Calculated properties

rutile GeO2 (P4_2/mnm, tetragonal), defect pair of a F-on-O substitution and an O monovacancy, charge 0, spin 1/2, about C2v symmetry, nucleus: Ge with 4 O at 1.87 to 1.99 Å, with the most spin, mean of 2 alike
functional: PBEsol on HSE06 geometries
remark: the isotropic part lacks core polarization
⁷³Ge isotropic HF parameter a: -725 MHz
⁷³Ge axial hyperfine parameter b (defined by A∥ = a + 2b): -3.54 MHz

Ge, defect pair of C on a lattice site and N on a lattice site, at the measured lattice, charge -2, spin 1/2, about C1 symmetry, nucleus: Ge with 4 Ge at 2.45 to 2.53 Å, 2.53 Å from the atom with the most spin
functional: DD-PBE0 on HSE06 geometries
remark: probably depends on the cell's size; rough, as it's sensitive to the k-mesh; the isotropic part lacks core polarization
⁷³Ge isotropic HF parameter a: -20.0 MHz
⁷³Ge axial hyperfine parameter b (defined by A∥ = a + 2b): -2.99 MHz

zinc-blende SiGe, Ta-on-Si substitution, an ordered alloy, charge -1, spin 1, about Td symmetry, nucleus: Ge with 3 Si at 2.39 Å and 1 Ta at 2.52 Å, 2.52 Å from the atom with the most spin, mean of 4 alike
functional: r2SCAN on HSE06 geometries
remark: the isotropic part lacks core polarization
⁷³Ge isotropic HF parameter a: 11.7 MHz
⁷³Ge axial hyperfine parameter b (defined by A∥ = a + 2b): 0.34 MHz

GaN, defect pair of a Cd-on-Ga substitution and a Ge-on-Ga substitution, charge +1, spin 1/2, about C1 symmetry, nucleus: Ge with 4 N at 1.83 to 1.89 Å, part of the defect, 3.92 Å from the atom with the most spin
functional: DD-PBE0 on HSE06 geometries
remark: the isotropic part lacks core polarization
⁷³Ge isotropic HF parameter a: 0.84 MHz
⁷³Ge axial hyperfine parameter b (defined by A∥ = a + 2b): -0.03 MHz